First-principles data

LAK run on Pd3Cd (Pm-3m, cubic) finished: theoretical energy gap = 0.00 eV
HSE06 run on Sn2BiAsSe5 (Cmc21, orthorhombic) finished: theoretical energy gap = 0.00 eV
HSE06 run on V2Rh2In (I4/mmm), on the lattice of Ta2Rh2In finished: theoretical energy gap = 0.00 eV
B3PW91 run on Co4As4Te3Se (R3, rhombohedral) finished: theoretical energy gap = 1.37 eV
HSE06 run on ZnInAsSe (R3m, rhombohedral), biaxially strained by +1.5% in the (0001) plane finished: theoretical energy gap = 1.03 eV
LAK run on Sn2Sb2Te3S2 (Cm, monoclinic) finished: theoretical energy gap = 0.19 eV
OFR2 run on Mn5Pt (P-62m, hexagonal) finished: theoretical energy gap = 0.00 eV
optB86b-vdW run on Au3CuIn2 (P3m1, trigonal) finished: theoretical energy gap = 0.00 eV